Calculated properties

compound & space group & functional & density of states N(E) averaged over approximately E$_F$ ± 0.4 eV [states/eV per atom] \\
\hline
Hf$_3$AlN & Cmcm & vdW-DF3-opt2 & 0.523 \\